First-principles data

Within r²SCAN+rVV10, cubic As5Se8 in F-43m, no. 216 is found to have a Drude plasma frequency of 1.45 eV, a square root of the mean-square Fermi velocity of 2.71 ×10⁵ m/s and a figure of merit ρ0λ of 64.7 ×10⁻¹⁶ Ω m².
TaB in Cmcm was studied in r2SCAN, where its Drude plasma frequency equals 5.12 eV, its square root of the mean-square Fermi velocity equals 7.52 ×10⁵ m/s, its figure of merit ρ0λ equals 14.6 ×10⁻¹⁶ Ω m², its lowest free-carrier plasma energy equals 4.40 eV, its maximum plasma energy ħω_p equals 5.48 eV and its ρλ product along the best axis equals 12.9 ×10⁻¹⁶ Ω m².
monoclinic Sc4SbAsTe2 in P2/m, no. 10 was studied in r2SCAN, where its Drude plasma frequency equals 3.40 eV, its square root of the mean-square Fermi velocity equals 4.55 ×10⁵ m/s, its figure of merit ρ0λ equals 20.3 ×10⁻¹⁶ Ω m², its lowest free-carrier plasma energy equals 2.89 eV, its maximum plasma energy ħω_p equals 3.78 eV and its ρλ product along the best axis equals 16.7 ×10⁻¹⁶ Ω m².
Within r2SCAN, YTaRu2 in P4/mmm is found to have a Drude plasma frequency of 3.40 eV, a square root of the mean-square Fermi velocity of 4.39 ×10⁵ m/s, a figure of merit ρ0λ of 22.3 ×10⁻¹⁶ Ω m², a lowest free-carrier plasma energy of 3.30 eV, a maximum plasma energy ħω_p of 3.45 eV and a ρλ product along the best axis of 22.3 ×10⁻¹⁶ Ω m².